First-principles data

With r2SCAN, we obtain for La₂Ni₄CuSn₃ (space group P4̄m2, #115) a states at Fermi level with spin-orbit coupling of 0.68 per eV per atom.
With r2SCAN, we obtain for lanarkite (monobasic lead sulfate) an electron mass (at 15° from a) of 0.49 m_e, an electron mass (along b) of 0.51 m_e and an electron mass (at 15° from the normal to the ab plane) of 1.1 m_e.
With r2SCAN + spin-orbit coupling, we obtain for YAgHfS₄ (space group Imma, #74) a valence spin splitting of 0.00 meV, a valence spin splitting coefficient α of 0.00 eV Å, a conduction spin splitting of 0.00 meV and a conduction spin splitting coefficient α of 0.00 eV Å.
Calculations on RbK₂CrCl₆ (space group P2₁/c, #14) with r2SCAN+U+rVV10 yield a magnetisation of 0.12 T.
Calculations on CsHg2Br (space group P21/m) with r2SCAN + spin-orbit coupling yield a r2SCAN gap with the coupling of 1.32 eV.
Calculations on SrNp₂N₄ (space group I4₁/amd, #141) with r2SCAN shifted to the HSE06 gap yield a refractive index at 589 nm (across c) of 2.74 and a refractive index at 589 nm (along c) of 3.20.
Calculations on ZnAlAsS (space group R3m) with r2SCAN yield an electron effective mass of 0.21 electron masses.
Calculations on Nd₅Co₂O₁₂ (space group P1, #1) with r2SCAN+U yield a nearest neighbours (Co–O) of 1.80 Å and a nearest neighbours (Nd–O) of 2.35 Å.
Calculations on BaSrMo₂O₈ (space group I4̄m2, #119) with r2SCAN yield a bulk modulus of 60 GPa.
Calculations on Sr₂AgHfS₅ (space group Cmc2₁, #36) with r2SCAN yield a mean Bader basin volume (Ag) of 19.9 Å³, a mean Bader basin volume (Sr) of 18.6 Å³, a mean Bader basin volume (Hf) of 12.6 Å³ and a mean Bader basin volume (S) of 27.7 Å³.
Calculations on Y₂Cu₄Zn₃Al (space group P4̄m2, #115) with r2SCAN yield a width of hyperbolic range of 0.00 eV and a mean interband ε2 from 800 to 2500 nm of 37.
Calculations on CaPd₄CuSn₂ (space group R3̄m, #166) with r2SCAN yield an interband ε2 (3 eV) of 7.3 and an interband ε2 (5 eV) of 5.3.